DFT results

- tetragonal Pd1 Ti2 V1 (P4₂/mmc): GGA-PBEsol mean atomic volume 14.8 Å³ per atom
- triclinic Al2 N5 P1 Si2 Sr2 (P1): r2SCAN meta-GGA mean atomic volume 13.8 Å³ per atom
- trigonal Be1 Cd2 S3 (P3̄m1): GGA-PBEsol mean atomic volume 17.1 Å³ per atom
- monoclinic Pt1 S4 Se2 Ta2 (C2/m): rVV10 mean atomic volume 21.0 Å³ per atom
- tetragonal Ag1 Cu1 Mg1 Sn1 Te4 (I4̄), [001] axis strained uniaxially by -1%: r2SCAN+D3(BJ)-ATM mean atomic volume 31.2 Å³ per atom
- monoclinic S4 W1 Zr1 (Cm): vdW-DF3-opt1 mean atomic volume 19.3 Å³ per atom
- cubic Ru2 Sn1 Zr1 (Fm3̄m): rev-vdW-DF2 mean atomic volume 17.0 Å³ per atom
- Au4In7Cu (P-43m): GGA-PBEsol mean atomic volume 22.3 Å³ per atom
- rhombohedral Cu3 K1 P2 Rb2 (R3̄m): r2SCAN+D3(BJ)-ATM mean atomic volume 24.6 Å³ per atom
- tetragonal aluminum orthoniobate (AlNbO₄) (I4₁md): r2SCAN meta-GGA mean atomic volume 10.3 Å³ per atom
- MoRh6Al (P4/mmm): r2SCAN meta-GGA mean atomic volume 13.8 Å³ per atom
- Ti3Pt4 (I4/mmm): GGA-PBEsol mean atomic volume 15.6 Å³ per atom